First-principles data

Crystal, Symmetry, Method, Result
CoIrSb2O8, P-1, DFT (r2SCAN), Co–neighbour distance averaged over the 6 closest atoms 1.884 Å
cobalt iridium aluminum oxide CoIrAl2O8, Immm, DFT (r2SCAN), Co–neighbour distance averaged over the 6 closest atoms 1.860 Å
Hf-Mn-Fe-Co compound Hf4Mn2FeCo5, C2/m, DFT (PBEsol), Co–neighbour distance averaged over the 6 closest atoms 2.426 Å; Fe–neighbour distance averaged over the 6 closest atoms 2.413 Å